Simulation summary

[HSE06] Ga5BN6 in P-62m (remark: doubtful: it includes the strain energy of another functional's geometry): mixing enthalpy with respect to P-6m2 BN and P-6m2 GaN = 127.1 meV/atom
[RPA@r2SCAN] GaB2N3 in Amm2 (remark: doubtful: the cell and its end members may not have kept one structure): mixing enthalpy with respect to P-6m2 BN and P-6m2 GaN = 106.1 meV/atom